Calculated properties

reaction Ir(acac)(CO)2* + O* → Ir(acac)(CO)* + CO2* on Ir(111), acac: acetylacetonate by rev-vdW-DF2 (remark: the saddle is only one stage's, and another may be higher; DFT didn't follow the whole path) -> transition-state Ir–C bond length for the bond being broken 2.10 Å, C-O bond length in the transition state (forming bond) 1.78 Å, imaginary frequency of the transition state (magnitude, rigid slab) 337 cm-1, net atomic Bader charges summed over the adsorbate in the transition state -0.67 e, E_ZPE(TS) − E_ZPE(IS) -0.05 eV